[r2SCAN meta-GGA] Pd2BaSi in R-3m: out-of-plane (c-axis) ρλ product = 75.94 10⁻¹⁶ Ω m²
[r2SCAN meta-GGA] Cu3InY2 in P4mm: out-of-plane (c-axis) ρλ product = 26.22 10⁻¹⁶ Ω m²
[r2SCAN meta-GGA] IrV3Zr2 in R-3m: out-of-plane (c-axis) ρλ product = 18.56 10⁻¹⁶ Ω m²
[DFT (PBEsol)] AlGa3Ba in I4mm: out-of-plane (c-axis) ρλ product = 27.09 10⁻¹⁶ Ω m²
[DFT (PBEsol)] InRh in P63/mmc, fixed PdIn cell: out-of-plane (c-axis) ρλ product = 16.82 10⁻¹⁶ Ω m²
[r2SCAN meta-GGA] LaCo2B2 in I4/mmm, -2% biaxial strain in the (001) plane: out-of-plane (c-axis) ρλ product = 11.59 10⁻¹⁶ Ω m², strain-induced change in total energy = 11.06 meV atom⁻¹, half-trace of the in-plane stress tensor (compression negative) = -6.636 GPa
[r2SCAN meta-GGA] BaSrZn4 in P6/mmm, on the lattice of BaSrAu4: out-of-plane (c-axis) ρλ product = 20.90 10⁻¹⁶ Ω m²
[DFT (PBEsol)] Zn5Mg in R32: out-of-plane (c-axis) ρλ product = 7.610 10⁻¹⁶ Ω m²